Compound, Method, Specific interface energy γ_i [J m-2]
GaSb(110) contacted by Zr, r²SCAN, -0.801